{"compound": "Sc4Pt2PdLi", "space_group": "R-3m", "method": "PET-OMat-S (machine-learned potential)", "Voigt–Reuss–Hill shear modulus [GPa]": 34.61, "isotropic Young's modulus in the Voigt–Reuss–Hill (VRH) scheme [GPa]": 93.26, "elastic stiffness c11 [GPa]": 162.6, "elastic stiffness c12 [GPa]": 76.30, "elastic stiffness c13 [GPa]": 67.94, "elastic stiffness c33 [GPa]": 165.2}
{"compound": "AuInGa4Se8", "space_group": "P-42m", "method": "PET-OMAD-S (machine-learned potential)", "Voigt–Reuss–Hill shear modulus [GPa]": 20.88, "isotropic Young's modulus in the Voigt–Reuss–Hill (VRH) scheme [GPa]": 52.95, "elastic stiffness c11 [GPa]": 61.56, "elastic stiffness c12 [GPa]": 41.01, "elastic stiffness c13 [GPa]": 24.60, "elastic stiffness c33 [GPa]": 47.93}
{"compound": "Al4ScY", "space_group": "Pmma, orthorhombic", "method": "SevenNet-l3i5 (machine-learned potential)", "Voigt–Reuss–Hill shear modulus [GPa]": 38.09, "isotropic Young's modulus in the Voigt–Reuss–Hill (VRH) scheme [GPa]": 98.78, "Poisson's ratio (Voigt–Reuss–Hill average)": 0.297, "aggregate compressional wave velocity VP [km s⁻¹]": 6.170, "speed of sound (shear waves, polycrystal) [km s⁻¹]": 3.316, "θD from the mean sound velocity [K]": 410.8}
{"compound": "MoZr2Ge2Si4", "space_group": "C222, orthorhombic", "method": "PET-OMat-S (machine-learned potential)", "Voigt–Reuss–Hill shear modulus [GPa]": 93.92, "isotropic Young's modulus in the Voigt–Reuss–Hill (VRH) scheme [GPa]": 227.8, "Poisson's ratio (Voigt–Reuss–Hill average)": 0.213, "aggregate compressional wave velocity VP [km s⁻¹]": 6.489, "speed of sound (shear waves, polycrystal) [km s⁻¹]": 3.920, "θD from the mean sound velocity [K]": 510.1}
{"compound": "krypton", "space_group": "P6_3/mmc, hexagonal", "method": "DFT (LDA)", "Voigt–Reuss–Hill shear modulus [GPa]": 3.25, "isotropic Young's modulus in the Voigt–Reuss–Hill (VRH) scheme [GPa]": 8.44, "structural energy difference ΔE relative to the fcc phase [meV per atom]": -0.01, "Poisson's ratio (Voigt–Reuss–Hill average)": 0.297}
{"compound": "LaMg5Sr4", "space_group": "P4/mmm, tetragonal", "method": "MACE-MPA-0 (machine-learned potential)", "Voigt–Reuss–Hill shear modulus [GPa]": 14.41, "isotropic Young's modulus in the Voigt–Reuss–Hill (VRH) scheme [GPa]": 35.51, "elastic stiffness c11 [GPa]": 32.82, "elastic stiffness c12 [GPa]": 15.87, "elastic stiffness c13 [GPa]": 17.12, "elastic stiffness c33 [GPa]": 32.64}
{"compound": "Pd4CuNiIn6", "space_group": "I4/mmm", "method": "SevenNet-0 (machine-learned potential)", "Voigt–Reuss–Hill shear modulus [GPa]": 9.38, "isotropic Young's modulus in the Voigt–Reuss–Hill (VRH) scheme [GPa]": 27.40, "elastic stiffness c11 [GPa]": 138.5, "elastic stiffness c12 [GPa]": 89.38, "elastic stiffness c13 [GPa]": 114.0, "elastic stiffness c33 [GPa]": 118.8}
{"compound": "NbZr5N5", "space_group": "C2/m", "method": "PET-OMAD-S (machine-learned potential)", "Voigt–Reuss–Hill shear modulus [GPa]": 100.4, "isotropic Young's modulus in the Voigt–Reuss–Hill (VRH) scheme [GPa]": 260.3, "Poisson's ratio (Voigt–Reuss–Hill average)": 0.296, "aggregate compressional wave velocity VP [km s⁻¹]": 6.833, "speed of sound (shear waves, polycrystal) [km s⁻¹]": 3.679, "θD from the mean sound velocity [K]": 525.6}
{"compound": "CoAlNbTi3", "space_group": "Amm2, orthorhombic", "method": "PET-OMat-S (machine-learned potential)", "Voigt–Reuss–Hill shear modulus [GPa]": 36.43, "isotropic Young's modulus in the Voigt–Reuss–Hill (VRH) scheme [GPa]": 99.49, "Poisson's ratio (Voigt–Reuss–Hill average)": 0.365, "aggregate compressional wave velocity VP [km s⁻¹]": 5.494, "speed of sound (shear waves, polycrystal) [km s⁻¹]": 2.530, "θD from the mean sound velocity [K]": 339.1}
{"compound": "ordered In0.5Ga0.5BAs2", "space_group": "Cm, monoclinic", "method": "DFT-PBEsol", "Voigt–Reuss–Hill shear modulus [GPa]": 56.80, "isotropic Young's modulus in the Voigt–Reuss–Hill (VRH) scheme [GPa]": 140.7, "median of the optical transition energies [eV]": 3.474, "Poisson's ratio (Voigt–Reuss–Hill average)": 0.238, "estimated Vickers hardness (empirical correlation) [GPa]": 8.577, "aggregate compressional wave velocity VP [km s⁻¹]": 5.435}
{"compound": "MoIr2Co", "space_group": "Amm2", "method": "MACE-MPA-0 (machine-learned potential)", "Voigt–Reuss–Hill shear modulus [GPa]": 171.9, "isotropic Young's modulus in the Voigt–Reuss–Hill (VRH) scheme [GPa]": 437.6, "Poisson's ratio (Voigt–Reuss–Hill average)": 0.273, "aggregate compressional wave velocity VP [km s⁻¹]": 5.805, "speed of sound (shear waves, polycrystal) [km s⁻¹]": 3.245, "θD from the mean sound velocity [K]": 449.3}
{"compound": "LiPS", "space_group": "P2_1/m, monoclinic", "method": "rev-vdW-DF2", "Voigt–Reuss–Hill shear modulus [GPa]": 20.12, "isotropic Young's modulus in the Voigt–Reuss–Hill (VRH) scheme [GPa]": 50.77, "Poisson's ratio (Voigt–Reuss–Hill average)": 0.262}